Calculated properties

AuLa₄LiO₈ (space group #65) (uniaxial strain ε = +1.5% along [001]) was studied in HSE06@PBE, where its calculated band gap E_g equals 3.4 eV.

LiLaHfZrO6 (space group I-4) was studied in HSE06@PBE, where its calculated band gap E_g equals 5.8 eV.

GeSc₂Se₂Te₂ (space group #119) ((001) plane strained biaxially by +1.6%) was studied in HSEsol, where its calculated band gap E_g equals 0.9 eV.

Al₃InP₂Sb₂ (space group #6) (in the InGa₃P₂Sb₂ lattice) was studied in GGA-PBE (remark: doubtful: the gap is so narrow that the bands may be crossed or inverted), where its calculated band gap E_g equals 0.1 eV.

Within GW (G0W0@PBE), LuYO3 (space group P3m1) (remark: doubtful: the result may have an error that comes from the set-up or the analysis) is found to have a calculated band gap E_g of 4.4 eV.

In the lab, GeO2 (rutile, P42/mnm) at ambient pressure shows an optical gap of 5.35 eV (direct-allowed transition). Within GGA-PBEsol, beta-quartz GeO2 (space group P6222) (at 6 GPa) is found to have a calculated band gap E_g of 3.6 eV.

Within HSE06@PBE, ZnMgSi₂O₆ (space group #146) is found to have a calculated band gap E_g of 6.6 eV.

Sc2InAlO6 (space group P-6m2) (on the lattice of Sc2GaAlO6) was studied in r2SCAN0, where its calculated band gap E_g equals 5.7 eV.

B₄N₃P (space group #8) was studied in GW (G0W0@PBE), where its calculated band gap E_g equals 2.3 eV.

Within LAK, a sheet of arsenic(III) iodide is found to have a calculated band gap E_g of 2.5 eV.

fluorite-type CoSi2 (space group Fm-3m) (-1.2% uniaxial strain along [111]) was studied in GGA-PBEsol, where its calculated band gap E_g equals 0.0 eV.

MoGeSi (space group I4mm) (-1% biaxial strain in the (001) plane) was studied in r²SCAN, where its calculated band gap E_g equals 0.0 eV.